First-principles data

a-InGaZnO₄ (low density, 5.24 g/cc), Ga atom (bonded to 5 O; 3.87 Å from the defect) at an O vacancy holding one H (charge -1; as H on metal; the missing O was bonded to 2 In and 2 Zn; nearest metals In at 1.7 Å, Zn at 1.8 Å, In at 2.1 Å, Zn at 2.3 Å and Ga at 3.4 Å) by LAK on r²SCAN geometries (remark: such values missed their lab check; a learned potential made the glass; it may ionize in a larger cell; metals trap two of the electrons, and in HSE06 such forms are almost never as stable as charge +1) → ⁷¹Ga NMR quadrupolar coupling parameter C_Q -18.0 MHz